Simulation summary

r²SCAN+D3(BJ)-ATM predicts that Cu(Pd) in Nb2Pd (No. 129) (1 in every 8 substituted) has a near-Fermi-level density of states (DOS, window half-width ≈ 0.4 eV) of 0.789 states/eV per atom.
PBEsol gives Zr(Nb) in A15 Nb3Sb (1 in every 24 substituted) a near-Fermi-level density of states (DOS, window half-width ≈ 0.4 eV) of 0.808 states/eV per atom.
r²SCAN+rVV10 gives v(Pd)⁰ in Co3PdNi3 (No. 146) (supercell of 28 atoms) a near-Fermi-level density of states (DOS, window half-width ≈ 0.4 eV) of 0.998 states/eV per atom, a spin polarisation near the Fermi level of -73.02 %, a net magnetic moment of the simulation cell (spin only) of 32.41 Bohr magnetons and a largest atomic spin magnetic moment of 2.059 Bohr magnetons.
SG4 gives Se(i)⁰ in PtNi5Se8 (No. 119) (supercell of 28 atoms) a near-Fermi-level density of states (DOS, window half-width ≈ 0.4 eV) of 0.644 states/eV per atom.